Calculated properties

the aqueous reaction H3PO4 + SiH2(OH)(SiH3) → H2O + P(O)(OH)2(OSiH2SiH3), undissociated molecules at 1 mol/L in pure water, no explicit solvent / r²SCAN-D4/SMD//B3LYP-D4 (remark: checked against only a few measurements) / ΔG_rxn at 25 °C 4.5 kJ/mol